DFT results

Ti3GaC (No. 166), Ga-site Ge, 1 in 7 by DFT-r2SCAN → lattice constant a 5.860 Å, lattice constant c 7.180 Å, mean distance from the doped site to its 12 nearest neighbours 2.913 Å, change in volume per atom -0.130 %